Simulation summary

Cmcm KCuO2(010) covered by Fm-3m CsF(100) by r2SCAN+rVV10 => W_sep 0.430 J m-2, d_min (film–substrate) 2.46 Å, interface dipole potential 0.465 eV
Fd-3m YNi2(100) on Pm-3m Sr3BiN(100), fit 2 by r2SCAN+rVV10 => d_min (film–substrate) 1.85 Å, interface dipole potential 1.82 eV
P4/nmm SmSF(001) covered by Fm-3m NaCl(100) by r2SCAN+rVV10 => W_sep 0.641 J m-2, d_min (film–substrate) 2.66 Å, interface dipole potential -1.65 eV
Fm-3m LaMg3(111) covered by Fm-3m LaTe(100) by r2SCAN+rVV10 => d_min (film–substrate) 2.88 Å
Mn5Si3/SiGe(110) interface by r2SCAN with HSE06 band edges => electron Schottky barrier 0.771 eV, hole Schottky barrier 0.263 eV
F-43m GaAs(111)B covered by I4/mmm OsAl2(110) by r2SCAN+rVV10 with HSE06 band edges => valence-band edge of OsAl2 above that of GaAs 0.278 eV, conduction-band edge of OsAl2 above that of GaAs 0.00617 eV
Im-3m K(110) deposited on Cmce KO(110) by r2SCAN+rVV10 with HSE06 band edges (remark: this method failed a lab check: a barrier's change between two metals on one substrate) => electron Schottky barrier 1.29 eV, hole Schottky barrier 2.95 eV
4H-SiC–a-Zr0.7Si0.3O2 interface by r2SCAN with hybrid band edges (remark: a learned potential made the glass) => valence band discontinuity (barrier for holes) 2.20 eV
R-3m NaInS2(10-14) on P42/mnm SnO2(100) by r2SCAN+rVV10 with HSE06 band edges => valence-band edge of NaInS2 above that of SnO2 2.50 eV, conduction-band edge of NaInS2 above that of SnO2 2.45 eV
P63/mmc WSe2(0001) covered by P63/mmc BN(0001) by r2SCAN+rVV10 with HSE06 band edges => valence-band edge of BN above that of WSe2 -1.66 eV, conduction-band edge of BN above that of WSe2 2.44 eV
Fm-3m SrS(100) covered by R3c BaB2O4(11-20) by r2SCAN+rVV10 with HSE06 band edges => valence-band edge of BaB2O4 above that of SrS -2.23 eV, conduction-band edge of BaB2O4 above that of SrS 1.08 eV
P21/c SrBiO3(10-1) on P-4m2 AlInAs2(112) [zincblende (110)], fit 4 by r2SCAN+rVV10 with HSE06 band edges => valence-band edge of SrBiO3 above that of AlInAs2 -0.736 eV, conduction-band edge of SrBiO3 above that of AlInAs2 -1.04 eV
Im-3m W(111) deposited on P63/mmc YSF(0001), lattice match 2 by r2SCAN+rVV10 with HSE06 band edges (remark: this method failed a lab check: a barrier's change between two metals on one substrate) => electron Schottky barrier 0.559 eV, hole Schottky barrier 2.97 eV
P-3m1 MgAl2C2(0001) on Fd-3m Ge(100), fit 2 by r2SCAN+rVV10 => d_min (film–substrate) 1.92 Å, interface dipole potential -1.06 eV
F-43m ZnSe(110) covered by Pbcn CaNb2O6(100) by r2SCAN+rVV10 => W_sep 0.734 J m-2, d_min (film–substrate) 1.95 Å, interface dipole potential -3.41 eV
P63/mmc Al5C3N(0001) covered by F-43m BP(111)A, lattice match 2 by r2SCAN+rVV10 with HSE06 band edges => valence-band edge of BP above that of Al5C3N 0.927 eV, conduction-band edge of BP above that of Al5C3N 0.576 eV